First-principles data

| compound | case | method | remark | ¹⁷O QCC (C_Q) [MHz] | EFG tensor asymmetry |
|---|---|---|---|---|---|
| amorphous phase of In-Ga-Zn-O with 2:1:1 cation stoichiometry | O atom (neighbours Ga at 1.90 Å (which has 5 O), In at 2.05 Å (4 O), In at 2.20 Å (5 O), In at 2.38 Å (7 O); 2.59 Å from the defect) at an O vacancy holding one H (charge +1; as H on metal; the missing O was bonded to 3 In and 1 Zn; nearest metals Zn at 1.9 Å, In at 2.2 Å, In at 2.4 Å, In at 2.6 Å and In at 3.5 Å) | LAK on r2SCAN geometries | such values missed their lab check; a learned potential made the glass | 3.01 | 0.40 |
| amorphous In-Ga-O with In:Ga = 1:2 | O atom (neighbours Ga at 1.84 Å (which has 4 O), Ga at 1.86 Å (5 O), In at 2.40 Å (6 O); 2.36 Å from the defect) at interstitial H (charge -1; as H on metal; nearest metals Ga at 1.5 Å, Ga at 2.2 Å, Ga at 2.8 Å, Ga at 3.1 Å and Ga at 3.7 Å) | HSE06 on r2SCAN geometries | such values missed their lab check; a learned potential made the glass; usually not the lowest form at this charge; includes a lasting rearrangement of the glass | -6.01 | 0.40 |